DFT (LDA) run on SnSi₃C₂Ge₂ [P3m1, no. 156], -1% isotropic strain within the (0001) plane finished: average volume per atom = 16 A^3/atom
PBE+D3(BJ) run on LiInCl₄, 2D slab finished: CBM depth below vacuum = 4.7 eV
SevenNet-0 (machine-learned potential) run on perovskite SrVO₃, -2.4% isotropic strain within the (110) plane finished: strain-induced change in total energy = 7.947 meV per atom, mean in-plane stress (negative in compression) = -4.937 GPa
PET-MAD-S 1.6 (machine-learned potential) run on RuCoAl₂ [Fm-3m, no. 225] finished: isotropic shear modulus μ (Hill approximation) = 127.0 GPa, Hill Young's modulus EH = 314.4 GPa, elastic stiffness c11 = 346.2 GPa, elastic stiffness c12 = 126.0 GPa, elastic stiffness c44 = 139.8 GPa, ν_VRH = 0.237
DFT-PBEsol run on Ge₇Si₉ [Pm, no. 6], +2.4% isotropic strain within the (010) plane (remark: doubtful: the gap is so narrow that the bands may be inverted) finished: hole effective mass (harmonic mean over directions) = 0.140 m0
BLYP run on ditantalum pentoxide (Ta₂O₅) [I4/mmm, no. 139] finished: heat of formation = -3.0 eV/atom [experiment: Ta2O5 (phase not stated): formation enthalpy -488.8 kcal/mol (298 K, combustion calorimetry)]
DFT-PBE run on Pb2Si3C3Sn2 [R3m] finished: N(E) within ~0.2 eV of EF = 0.351 states/eV per atom
r²SCAN+D4 run on La₄Bi₂O₃ [P-6m2, no. 187] (remark: doubtful) finished: N(E) within ~0.2 eV of EF = 0.064 states/eV per atom
DFT-PBEsol run on InAlPAs [Pmm2, no. 25], -1.5% isotropic strain within the (001) plane finished: calculated VBM–CBM gap = 0.9 eV
DFT (LDA) run on SbTe4 [P4/mcc] (remark: without LO-TO splitting) finished: highest Γ-point phonon frequency = 153 cm⁻¹
r²SCAN+rVV10 run on InBP₂ [P-4m2, no. 115] finished: heat of formation = 0.0 eV/atom
PET-MAD-S 1.6 (machine-learned potential) run on LiBi [P4/mmm] finished: compression modulus = 36 GPa